Task: estimate the SevenNet-l3i5+D3(BJ) (machine-learned potential) result for In4Se3S [P3m1].
Answer: formation energy per atom -0.51 eV per atom

Q: What does OFR2 give for Au replacing Ag in LaRhAgGa₂ [Cmme] (1 in 6)?
A: The N(E) within ~0.4 eV of E_F is 0.532 states/eV per atom.

Q: What does r2SCAN give for the EuFe₂P₂(101) surface [I4/mmm] (10.6 Å film)?
A: The work function φ is 4.53 eV.

Q: What does PBEsol give for Sn replacing Nb in Sc₃NbO [R3̄m] (1 in 7)?
A: The N(E) within ~0.4 eV of E_F is 0.877 states/eV per atom.